First-principles data

DFT (r2SCAN) run on orthorhombic Na2SiO3 (sodium metasilicate) (space group Cmc2_1) finished: heat of formation = -2.6 eV atom⁻¹; vs observed: formation enthalpy = -1528 kJ/mol (298.16 K, crystalline)
hybrid DFT (HSE06) run on monoclinic GeTa2O6 (space group C2/c) finished: heat of formation = -2.5 eV atom⁻¹